Computed values

PBE run on zirconium tantalum carbide ZrTa₅C₆ in P-3m1 finished: formation energy from the elements = -0.72 eV per atom
PBEsol run on strontium titanium oxide SrTiO₃ in P3m1 finished: formation energy from the elements = -2.87 eV per atom [lab value: SrTiO3 (Pm-3m): formation enthalpy = -400.9 kcal/mol, or -3.477 eV/atom (298 K)]
LDA run on magnesium aluminum hafnium oxide MgAl₂HfO₆ in R32 finished: formation energy from the elements = -3.42 eV per atom
PBE+U run on Lu-Eu-Au-In compound LuEuAu₂In in P4₂/mnm finished: formation energy from the elements = -0.70 eV per atom
PET-MAD-S 1.6 (machine-learned potential) run on potassium lutetium sulfide KLuS₂ in R-3m finished: formation energy from the elements = -2.18 eV per atom
r²SCAN run on Nb-Ti-Al compound NbTiAl₁₀ in P312 (remark: doubtful: it includes the strain energy of another functional's geometry) finished: formation energy from the elements = -0.22 eV per atom
r²SCAN run on Sr₂Ca₂Sb₂O in Imm2 finished: formation energy from the elements = -1.82 eV per atom
PBE run on ZrSi₄C₅ in P3m1 finished: formation energy from the elements = -0.12 eV per atom
RPBE run on ordered TlCl₀.₂₅Br₀.₇₅ in Cmmm (remark: doubtful: it includes the strain energy of another functional's geometry) finished: formation energy from the elements = -0.90 eV per atom
PBEsol run on Li3Co2ZnO6 in C2/m finished: formation energy from the elements = -1.57 eV per atom
PW91 run on 2H-SiC in P63mc, started as wurtzite finished: formation energy from the elements = -0.25 eV per atom [lab value: SiC (phase not stated): formation enthalpy = -65.3 kJ/mol (298 K, marked uncertain)]
PBE run on titanium molybdenum nitride TiMo₃N₄ in P-3m1 finished: formation energy from the elements = -0.69 eV per atom
r²SCAN run on La2Y2Sc2O9 in P3m1 finished: formation energy from the elements = -3.66 eV per atom
PBE run on Rh-Pt-Al compound RhPtAl₂ in P4/mmm finished: formation energy from the elements = -1.00 eV per atom
r²SCAN run on β1-Cu₃Al finished: formation energy from the elements = -0.19 eV per atom [lab value: Cu3Al (phase not stated): formation enthalpy = -16.8 kcal/mol (298 K)]
vdW-DF run on strontium titanium ruthenium oxide Sr₂TiRuO₆ in I4/m finished: formation energy from the elements = -2.79 eV per atom
LDA run on Zr₂SC MAX phase (remark: doubtful: it includes the strain energy of another functional's geometry) finished: formation energy from the elements = -1.63 eV per atom
PBE+U run on lithium manganese nickel oxide Li₃Mn₂Ni₂O₈ in P-1 finished: formation energy from the elements = -1.82 eV per atom
PBE run on tantalum iron phosphide TaFeP in Pnma finished: formation energy from the elements = -0.85 eV per atom
SevenNet-0 (machine-learned potential) run on Cd10SSe9 in Cm finished: formation energy from the elements = -0.63 eV per atom
r²SCAN run on Ti-W compound TiW in P4/mmm finished: formation energy from the elements = 0.13 eV per atom
PBE run on BaSrHfSnO₆ in Pmmm finished: formation energy from the elements = -2.75 eV per atom
PET-OMat-S (machine-learned potential) run on W3NbS4Te4 in Pm (remark: doubtful: it includes the strain energy of another functional's geometry) finished: formation energy from the elements = -0.39 eV per atom
AM05 run on ordered Ge₀.₇₅Si₀.₂₅ in P3m1 finished: formation energy from the elements = 0.02 eV per atom